DFT results

At the r2SCAN+rVV10 level, the clean (110) surface of GaAs following HBr adsorption to a coverage of 4.4 molecules/nm² (simulation cell with a 1.35 nm² cross-section parallel to the surface) (remark: from a provisional projection) shows an initial-state average ICOHP of the back bonds to Ga left unbroken, for surface As that gains 1 added H neighbors of -5.25 eV and an average As-Ga back-bond ICOHP after surface modification (unbroken bonds, surface As with 1 added H) of -5.04 eV.